Calculated properties

compound	symmetry	system	method	remark	result
bixbyite In$_{2}$O$_{3}$	Ia$\bar{3}$	defect pair of Sn on the In site and Zn on the In site, charge 0, on the In site with 6 O at 2.13 to 2.23 Å and the In site with 6 O at 2.18 Å, atom: O with 1 Sn at 2.05 Å, 2 In at 2.13 to 2.21 Å and 1 Zn at 2.41 Å, 2.1 Å from the defect	r²SCAN ΔSCF	such values missed their lab check	O 1s BE shift vs. pristine crystal -0.05 eV; initial-state component of the oxygen 1s XPS chemical shift, referenced to the defect-free host -0.09 eV; final-state relaxation contribution to the O 1s BE shift from the perfect-lattice value 0.04 eV
monoclinic HfO$_{2}$(010) sandwiched between W(110) electrodes with 5.6 additional O atoms/nm²	-	added O atom (bonded to 3 W at 2.07 to 2.19 Å and 2 Hf at 2.28 to 2.78 Å; 1.3 Å outside the electrode's outer plane) at interstitial O (1.3 Å outside the electrode's outer plane) in a stack	PBEsol ΔSCF on r²SCAN geometries	atoms' shifts narrowly missed their lab check; one small model of the interface; the shift's zero is unsure by a few tenths of an eV	oxygen 1s core-electron binding energy relative to its average between 3 and 5.5 Å from the metal in defect-free monoclinic HfO$_{2}$(010) 0.22 eV; O 1s binding-energy shift excluding final-state screening, referenced to the average 3 to 5.5 Å from the metal in monoclinic HfO$_{2}$(010) without the defect 1.00 eV; final-state (screening) component of the O 1s binding-energy shift with respect to the mean peak position 3–5.5 Å from the metal in monoclinic HfO$_{2}$(010) without the defect -0.78 eV
indium gallium oxide (amorphous, 1 In per 1 Ga)	-	O atom (neighbours Ga at 1.87 Å (which has 5 O), In at 2.13 Å (6 O), In at 2.20 Å (6 O), In at 2.31 Å (6 O)), melt-quench model no. 7, without defects	r²SCAN ΔSCF	not checked against measurements; a learned potential made the glass	ΔBE(O 1s) relative to the O mean in the defect-free film -0.11 eV
HfO$_{2}$ on InGaZnO$_{4}$ (both amorphous)	-	O atom (bonded to 1 Ga at 1.79 Å, 1 Zn at 1.95 Å and 1 In at 2.23 Å; 2.7 Å from the defect's centre; 5.0 Å into the amorphous InGaZnO4 from the interface) at an O vacancy (charge +2; 6.3 Å into the amorphous InGaZnO4 from the interface) in a stack	PBEsol ΔSCF on HSE06 geometries	atoms' shifts narrowly missed their lab check; one small model of the interface; includes a wider rearrangement of the stack; atoms move off their sites	O 1s CLS vs. the same atom with the defect absent 0.14 eV; initial-state term of ΔE$_{B}$(O 1s) relative to the same atom in the defect-free model 0.16 eV; final-state (screening) contribution to the O 1s binding energy shift relative to the same atom in the defect-free structure -0.02 eV